First-principles data

formula; symmetry; system; experiment; method; bulk modulus [GPa]
MoSiC2; P-4m2; -; -; PET-OMat-S (machine-learned potential); 208
BiAl3O6; R3, No. 146; -; -; SevenNet-0 (machine-learned potential); 159
InAlSb2; R3m; on the lattice of InGaSb2; -; DFT (PBE); 42
Y2ScAlN4; R-3m, No. 166; -; -; MACE-MPA-0 (machine-learned potential); 186
YGaN2; P-4m2; -; -; DFT-LDA; 141
SnPdTe2S2; P2/m, No. 10; -; -; PET-OMat-S (machine-learned potential); 30
cubic diamond (C); -; -; bulk modulus = 440 GPa (diamond); rev-vdW-DF2; 429
KLaZr2O6; P4/mmm, No. 123; -; -; DFT (PBEsol); 167